Task: estimate the r²SCAN+rVV10 result for Ti₂AlN(0001) (P6₃/mmc) grown on NbGa₃(001) (I4/mmm).
Answer: work of interfacial separation 4.62 J/m², minimum distance across the interface d_min 2.63 Å and work function difference (film minus the substrate) 0.22 eV

Task: estimate the r²SCAN+rVV10 result for SiO₂(101̄0) (P3₂21) grown on MoN(112̄0) (P6₃mc) (remark: this method missed its lab check).
Answer: static ε_zz of the film (z along the normal) 4.60

Q: What does HSE06+SOC give for the Ga₀.₈₁₂₅In₀.₁₈₇₅N–Al₀.₉₃₇₅In₀.₀₆₂₅N heterointerface, (0001) orientation, at the in-plane lattice constant of GaN?
A: The conduction-band edge of the second layer above that of the first layer is 1.543 eV, the computed energy gap of the first layer is 2.385 eV and the computed energy gap of the second layer is 4.718 eV.

Task: estimate the r²SCAN+rVV10 result for P-3m1 CaMg2As2(0001) on C2/c LuNbO4(010).
Answer: work of interfacial separation 0.66 J/m², minimum distance across the interface d_min 2.10 Å and interface dipole -0.29 eV

Task: estimate the r²SCAN+rVV10 with HSE06 band edges result for CuInS₂(110) (I4̄2d) on a LaOF(100) (P4/nmm) substrate.
Answer: valence-band edge of the film above that of the substrate 2.47 eV and conduction-band edge of the film above that of the substrate -2.74 eV

Q: What does r²SCAN give for B occupying the Si site at the SiO₂/Si(111) boundary, graded model (1.95×10¹⁴ atoms/cm²) (remark: a nearly equal site gives another shift; includes band bending; an idealized interface; this method failed its lab check)?
A: The dopant-induced potential step at the SiO₂/Si interface (positive when SiO₂ bands rise relative to Si) is 0.50 eV.

Q: What does r²SCAN+rVV10 with HSE06 band edges give for GaN(101̄0) (P6₃mc) on a La₂O₂Se(011̄1) (P3̄m1) substrate?
A: The valence-band edge of the film above that of the substrate is -0.80 eV and the conduction-band edge of the film above that of the substrate is -0.86 eV.

Task: estimate the r²SCAN+rVV10 result for NiSb₂(010) (Pnnm) grown on NbSb₂(001) (C2/m).
Answer: work of interfacial separation 2.00 J/m², minimum distance across the interface d_min 2.68 Å and work function difference (film minus the substrate) 1.21 eV

Task: estimate the r²SCAN with HSE06 band edges result for a film of YCu₅ on Si(110) (remark: this method failed its lab check).
Answer: n-type barrier height 0.49 eV and p-type barrier height 0.63 eV

Task: estimate the r²SCAN+rVV10 result for BeTe(110) (F4̄3m) grown on La₂Hf₂O₇(110) (Fd3̄m).
Answer: work of interfacial separation 0.97 J/m², minimum distance across the interface d_min 1.53 Å and interface dipole 1.75 eV

Task: estimate the r²SCAN+rVV10 result for TaRu(101) (P4/mmm) grown on GeSb₂Te₄(0001) (R3̄m) (remark: this method failed a lab check: work of separation).
Answer: work of interfacial separation 2.00 J/m²

Task: estimate the r²SCAN+rVV10 with HSE06 band edges result for a vertical HfSe₂/GaSe heterostructure of monolayers (remark: this method failed a lab check: barrier for holes).
Answer: valence-band edge of the bottom layer above that of the top layer -0.479 eV